With transition-state theory on optB88-vdW//r²SCAN+rVV10, we obtain for the reaction C6H4N3* + H* → benzotriazole at a full inhibitor layer of benzotriazole (bound by benzotriazole + OH* → C6H4N3* + H2O; 2.1 per nm²) on a-SiO2 with an OH site density of 4.1 sites/nm² (1.45 nm² cell) (remark: r2SCAN+rVV10 missed its lab check on layers' densities and losses; one patch of a glass that a learned potential made; the saddle covers only part of the step; the slab has a lower form) a log10 of the net rate per site in s⁻¹, ignoring competing reactions (150 °C) of -15.0, a log10 of the net rate per site in s⁻¹, ignoring competing reactions (250 °C) of -8.6, a log10 of the net rate per site in s⁻¹, ignoring competing reactions (350 °C) of -4.4 and a log10 of the net rate per site in s⁻¹, ignoring competing reactions (450 °C) of -1.3.